Simulation summary

1. CoSi2 in Fm-3m, cleavage through a sheet of Hf on Co sites in the (111) plane, fluorite-type structure, 2.05 Hf per nm² or 1 per 4 primitive cells of the plane, neutral cell, cut between atomic planes 1.53 Å apart, with Si outermost on both sides: r²SCAN+rVV10 on r²SCAN geometries (remark: not checked against measurements) E_seg per Hf atom (bulk → relaxed cleavage surface, negative values weaken cohesion) -1.78 eV, relative change in relaxed work of separation with respect to the pure crystal -15.2 %, relaxed cleavage energy (sum over both faces) 3.26 J m-2
2. Ru in P63/mmc, cleavage through a sheet of Hf on Ru sites in the (0001) plane, 3.95 Hf per nm² or 1 per 4 primitive cells of the plane, neutral cell, cut between atomic planes 2.13 Å apart: r²SCAN+rVV10 on r²SCAN geometries (remark: the same calculation in r2SCAN missed its lab check) E_seg per Hf atom (bulk → relaxed cleavage surface, negative values weaken cohesion) -0.71 eV, relative change in relaxed work of separation with respect to the pure crystal -6.9 %